First-principles data

the Sr + Tc system (two neutral atoms in free space) (lowest electronic state found, classical scattering by the repulsive part of the potential, by centre-of-mass energy) was studied in scalar-relativistic LDA (remark: not checked against measurements), where its transport cross section at 100 eV equals 4.61 Å², its transport cross section at 300 eV equals 3.01 Å², its transport cross section at 1000 eV equals 1.68 Å² and its transport cross section at 3000 eV equals 0.874 Å². the P + K system (two neutral atoms in free space) (lowest electronic state found, classical scattering by the repulsive part of the potential, by centre-of-mass energy) was studied in scalar-relativistic ωB97M-V (remark: not checked against measurements), where its transport cross section at 100 eV equals 3.38 Å², its transport cross section at 300 eV equals 1.91 Å², its transport cross section at 1000 eV equals 0.815 Å² and its transport cross section at 3000 eV equals 0.351 Å². Within scalar-relativistic r2SCAN, the Li + Mg system (two neutral atoms in free space) (lowest electronic state found, classical scattering by the repulsive part of the potential, by centre-of-mass energy) (remark: not checked against measurements) is found to have a transport cross section at 100 eV of 1.31 Å², a transport cross section at 300 eV of 0.592 Å², a transport cross section at 1000 eV of 0.184 Å² and a transport cross section at 3000 eV of 0.0557 Å². an isolated pair of neutral Cd and Os atoms (lowest electronic state found, classical scattering by the repulsive part of the potential, by centre-of-mass energy) was studied in scalar-relativistic LDA (remark: not checked against measurements), where its transport cross section at 100 eV equals 5.36 Å², its transport cross section at 300 eV equals 3.50 Å², its transport cross section at 1000 eV equals 2.05 Å² and its transport cross section at 3000 eV equals 1.16 Å². the Ag + Au system (two neutral atoms in free space) (lowest electronic state found, classical scattering by the repulsive part of the potential, by centre-of-mass energy) was studied in scalar-relativistic Hartree-Fock (remark: not checked against measurements), where its transport cross section at 100 eV equals 5.71 Å², its transport cross section at 300 eV equals 3.68 Å², its transport cross section at 1000 eV equals 2.11 Å² and its transport cross section at 3000 eV equals 1.19 Å². an isolated system of two neutral phosphorus atoms (lowest electronic state found, classical scattering by the repulsive part of the potential, by centre-of-mass energy) was studied in scalar-relativistic Hartree-Fock (remark: not checked against measurements), where its transport cross section at 100 eV equals 3.07 Å², its transport cross section at 300 eV equals 1.62 Å², its transport cross section at 1000 eV equals 0.731 Å² and its transport cross section at 3000 eV equals 0.299 Å². the O + Cd system (two neutral atoms in free space) (lowest electronic state found, classical scattering by the repulsive part of the potential, by centre-of-mass energy) was studied in scalar-relativistic ωB97M-V (remark: not checked against measurements), where its transport cross section at 100 eV equals 2.86 Å², its transport cross section at 300 eV equals 1.69 Å², its transport cross section at 1000 eV equals 0.856 Å² and its transport cross section at 3000 eV equals 0.391 Å². the I + Re system (two neutral atoms in free space) (lowest electronic state found, classical scattering by the repulsive part of the potential, by centre-of-mass energy) was studied in scalar-relativistic Hartree-Fock (remark: not checked against measurements), where its transport cross section at 100 eV equals 6.03 Å², its transport cross section at 300 eV equals 3.85 Å², its transport cross section at 1000 eV equals 2.18 Å² and its transport cross section at 3000 eV equals 1.22 Å².